Simulation summary

- Sr3Re2FeO9 (space group P63mc): PBE+U ΔE_f -2.49 eV atom⁻¹
- Ga₄SbP₄As (space group R3m): GGA-PBEsol ΔE_f -0.16 eV atom⁻¹
- KScTi2O6 (space group Fm-3m): DFT-LDA ΔE_f -3.02 eV atom⁻¹
- SnGeS₂ (space group R3̄m): GGA-PBEsol (remark: doubtful: it includes the strain energy of another functional's geometry) ΔE_f -0.34 eV atom⁻¹
- ScCu2InO4 (space group P-3m1): SevenNet-l3i5 (machine-learned potential) ΔE_f -1.76 eV atom⁻¹
- KRbSeBr6 (space group P4/nmm): MACE-MPA-0 (machine-learned potential) ΔE_f -1.08 eV atom⁻¹
- Cu₆InSn (space group Pmm2): GGA-PBE ΔE_f 0.26 eV atom⁻¹
- Pd₃Ge (space group Pm3̄m): PET-OMat-S (machine-learned potential) ΔE_f -0.38 eV atom⁻¹
- Sc₂TaNbO₈ (space group Pnc2): MACE-MPA-0 (machine-learned potential) ΔE_f -3.21 eV atom⁻¹
- AgCuO₄ (space group Amm2): MACE-MPA-0 (machine-learned potential) (remark: doubtful: it relaxed to a cell whose proportions differ from the given one's by over 8%) ΔE_f 0.03 eV atom⁻¹
- NaNiCrF₆ (space group P4₂nm): PBE+U ΔE_f -2.82 eV atom⁻¹
- VSnS4 (space group P2/m): PBE+D3(BJ) ΔE_f -0.64 eV atom⁻¹